First-principles data

## Hg3CdSn4Se8 (R3m, no. 160)
LDA results
remark: doubtful: it includes the strain energy of another functional's geometry
ΔEf: -0.20 eV per atom

## Sn3Au3K (Pmmn, no. 59)
HSE06 results
remark: doubtful: it includes the strain energy of another functional's geometry
ΔEf: -0.25 eV per atom